Compound, Space group, Case, Functional, Result
Cr2Te3Se, P2_1, -, SevenNet-0 (machine-learned potential), B0 38 GPa
CsBaAs, P4/nmm, -, PBEsol, lowest optical-branch frequency at the BZ center (negative for an imaginary mode) 21.34 cm-1
Ga5AlN6, Cmmm, +1% biaxial strain in the (001) plane, r2SCAN, energy relative to the unstrained structure 2.107 meV per atom; avg. in-plane stress (+ = tension) 3.585 GPa
CsCl-type rhodium aluminide, -, "+2% biaxial strain in the (111) plane, other dimensions held", PBEsol, lowest optical-branch frequency at the BZ center (negative for an imaginary mode) 253.7 cm-1